DFT results

crystal	symmetry	system	method	calculated E$_{g}$ [eV]	experimental value
ZnSe	P4/nmm	-	DD-PBE0	2.75	ZnSe (phase not stated): band gap = 2.82 eV (direct, low temperature)
InGeS$_{3}$	P$\bar{3}$1m	two-dimensional (2D) nanosheet, 1L	HSE06+D3	2.74	-
ordered Ta$_{0.5}$Nb$_{0.5}$P$_{2}$	P$\bar{1}$	-	M06-SX	0.00	-
CaNiCN	P4/nmm	-	hybrid DFT (HSE06)	0.00	-
Ag5Sn	-	(010) film, about 9 Å thick ({110} on the underlying cubic axes)	HISS	0.00	-
Sc$_{2}$Pt$_{5}$Zn(100) surface	Pbam	film 5.6 angstroms in thickness	r2SCAN+SOC	0.00	-
Ta$_{4}$Nb$_{2}$C$_{5}$	C2/m	-	hybrid DFT (HSE06)	0.00	-
Nb$_{2}$Ru$_{2}$CN	Imma	-	r2SCAN+SOC	0.00	-